First-principles data

* Fe15Pd (Pm-3m): DFT-r2SCAN gain of a spin spiral over the lowest collinear order 0.0 meV per magnetic atom, share of a twist's cost that competing couplings take away 35 %, angle from collinear of the spiral's nearest spins that turn 0.00 °, twist of the spin spiral 0 ° per nm
* MnAs2O6 (P-31m): DFT-r2SCAN gain of a spin spiral over the lowest collinear order 0.2 meV per magnetic atom
* CoFe2In3AlO10 (R3m, no. 160): r2SCAN+U gain of a spin spiral over the lowest collinear order 9.0 meV per magnetic atom, twist of the spin spiral 361 ° per nm, period of the spin spiral 10 Å, angle from collinear of the spiral's nearest spins that turn 60 °
* Y4Mn3Co3Al2 (C2/m): DFT-r2SCAN gain of a spin spiral over the lowest collinear order 0.0 meV per magnetic atom, twist of the spin spiral 0 ° per nm, angle from collinear of the spiral's nearest spins that turn 0.00 °, share of a twist's cost that competing couplings take away 5 %
* Mg3NiO4 (Pm-3m): r2SCAN+U gain of a spin spiral over the lowest collinear order 0.0 meV per magnetic atom, share of a twist's cost that competing couplings take away 15 %, angle from collinear of the spiral's nearest spins that turn 0.00 °, twist of the spin spiral 0 ° per nm
* LiFeO2 (Pmmn, no. 59): r2SCAN+U gain of a spin spiral over the lowest collinear order 0.0 meV per magnetic atom, twist of the spin spiral 0 ° per nm, angle from collinear of the spiral's nearest spins that turn 0.00 °
* SnReCl6 (P-3, no. 147): r2SCAN+rVV10 gain of a spin spiral over the lowest collinear order 1.3 meV per magnetic atom, twist of the spin spiral 360 ° per nm, period of the spin spiral 10 Å, angle from collinear of the spiral's nearest spins that turn 13 °
* Ta2MnCoRu4 (P4/mmm, no. 123): DFT-r2SCAN gain of a spin spiral over the lowest collinear order 0.0 meV per magnetic atom, twist of the spin spiral 0 ° per nm, angle from collinear of the spiral's nearest spins that turn 0.00 °, share of a twist's cost that competing couplings take away 60 %
* Ni2SiO4 (Pnma): DFT-r2SCAN gain of a spin spiral over the lowest collinear order 0.0 meV per magnetic atom, twist of the spin spiral 0 ° per nm, angle from collinear of the spiral's nearest spins that turn 0.00 °
* Li2Mn2GeO5 (Imm2, no. 44): DFT-r2SCAN gain of a spin spiral over the lowest collinear order 21.8 meV per magnetic atom, twist of the spin spiral 437 ° per nm, period of the spin spiral 8 Å, angle from collinear of the spiral's nearest spins that turn 46 °
* ScCo3B2 (P6/mmm, no. 191): DFT-r2SCAN gain of a spin spiral over the lowest collinear order 0.0 meV per magnetic atom, twist of the spin spiral 0 ° per nm, angle from collinear of the spiral's nearest spins that turn 0.00 °
* Sr2CuO3 (Immm, no. 71): r2SCAN+U gain of a spin spiral over the lowest collinear order 0.0 meV per magnetic atom, share of a twist's cost that competing couplings take away 30 %, angle from collinear of the spiral's nearest spins that turn 0.00 °, twist of the spin spiral 0 ° per nm
* V(OH)2 (P-3m1, no. 164): r2SCAN+U gain of a spin spiral over the lowest collinear order 0.6 meV per magnetic atom, twist of the spin spiral 837 ° per nm, period of the spin spiral 4 Å, angle from collinear of the spiral's nearest spins that turn 60 °
* Cu2BeO4 (Fd-3m): DFT-r2SCAN gain of a spin spiral over the lowest collinear order 8.2 meV per magnetic atom, twist of the spin spiral 279 ° per nm, period of the spin spiral 13 Å, angle from collinear of the spiral's nearest spins that turn 55 °
* Co4NiGa5 (P4/m, no. 83): DFT-r2SCAN gain of a spin spiral over the lowest collinear order 0.0 meV per magnetic atom, twist of the spin spiral 0 ° per nm, angle from collinear of the spiral's nearest spins that turn 0.00 °
* Co3Al4 (R-3m, no. 166): DFT-r2SCAN gain of a spin spiral over the lowest collinear order 0.0 meV per magnetic atom, angle from collinear of the spiral's nearest spins that turn 0.00 °, twist of the spin spiral 0 ° per nm
* Ba4IrO6(O2) (C2/m, no. 12): DFT-r2SCAN gain of a spin spiral over the lowest collinear order 1.2 meV per magnetic atom, twist of the spin spiral 225 ° per nm, period of the spin spiral 16 Å, angle from collinear of the spiral's nearest spins that turn 68 °
* ErMnSi (P4/nmm, no. 129): DFT-r2SCAN gain of a spin spiral over the lowest collinear order 0.0 meV per magnetic atom, twist of the spin spiral 0 ° per nm, angle from collinear of the spiral's nearest spins that turn 0.00 °
* perovskite CdVO3: r2SCAN+U gain of a spin spiral over the lowest collinear order 0.0 meV per magnetic atom, twist of the spin spiral 0 ° per nm, angle from collinear of the spiral's nearest spins that turn 0.00 °, share of a twist's cost that competing couplings take away 20 %
* RbCuPdF5 (Imma, no. 74): r2SCAN+U gain of a spin spiral over the lowest collinear order 0.0 meV per magnetic atom, angle from collinear of the spiral's nearest spins that turn 0.00 °, twist of the spin spiral 0 ° per nm
* Mg5VO6 (P4/mmm, no. 123): r2SCAN+U gain of a spin spiral over the lowest collinear order 0.0 meV per magnetic atom, angle from collinear of the spiral's nearest spins that turn 0.00 °, twist of the spin spiral 0 ° per nm
* Fe3CoIr2 (P-3m1, no. 164): DFT-r2SCAN gain of a spin spiral over the lowest collinear order 0.0 meV per magnetic atom, twist of the spin spiral 0 ° per nm, angle from collinear of the spiral's nearest spins that turn 0.00 °, share of a twist's cost that competing couplings take away 40 %
* ReCo2Ir (Cmcm, no. 63): DFT-r2SCAN gain of a spin spiral over the lowest collinear order 0.0 meV per magnetic atom, twist of the spin spiral 0 ° per nm, angle from collinear of the spiral's nearest spins that turn 0.00 °
* MnFe3In3GaO12 (P63/mmc): r2SCAN+U gain of a spin spiral over the lowest collinear order 12.3 meV per magnetic atom, twist of the spin spiral 363 ° per nm, period of the spin spiral 10 Å, angle from collinear of the spiral's nearest spins that turn 61 °
* Fe2Si (P-3m1, no. 164): DFT-r2SCAN gain of a spin spiral over the lowest collinear order 0.0 meV per magnetic atom, share of a twist's cost that competing couplings take away 5 %, angle from collinear of the spiral's nearest spins that turn 0.00 °, twist of the spin spiral 0 ° per nm
* orthorhombic CuGeO3: r2SCAN+U gain of a spin spiral over the lowest collinear order 0.0 meV per magnetic atom, twist of the spin spiral 0 ° per nm, angle from collinear of the spiral's nearest spins that turn 0.00 °, share of a twist's cost that competing couplings take away 80 %
* YCoGe (P4/nmm, no. 129): DFT-r2SCAN gain of a spin spiral over the lowest collinear order 0.0 meV per magnetic atom, twist of the spin spiral 0 ° per nm, angle from collinear of the spiral's nearest spins that turn 0.00 °
* Sr2RhO5 (Pnma, no. 62): DFT-r2SCAN gain of a spin spiral over the lowest collinear order 1.0 meV per magnetic atom, twist of the spin spiral 199 ° per nm, period of the spin spiral 18 Å, angle from collinear of the spiral's nearest spins that turn 89 °
* MnFeCo (P-3m1, no. 164): DFT-r2SCAN gain of a spin spiral over the lowest collinear order 9.8 meV per magnetic atom
* L10 MnGa (P4/mmm, no. 123): DFT-r2SCAN gain of a spin spiral over the lowest collinear order 0.0 meV per magnetic atom, twist of the spin spiral 0 ° per nm, angle from collinear of the spiral's nearest spins that turn 0.00 °, share of a twist's cost that competing couplings take away 50 %
* CoFe3In3O10 (R3m, no. 160): r2SCAN+U gain of a spin spiral over the lowest collinear order 5.7 meV per magnetic atom, twist of the spin spiral 387 ° per nm, period of the spin spiral 9 Å